DFT results

1. Re3CO (space group P-3m1): r2SCAN formation enthalpy -0.45 eV/atom